DFT results

In experiments on Re3As7 (Im-3m), the formation enthalpy is -22.8 kcal/mol (298 K). When Re<sub>3</sub>As<sub>7</sub> in #229 is calculated with r2SCAN, the formation energy is -0.1 eV/atom.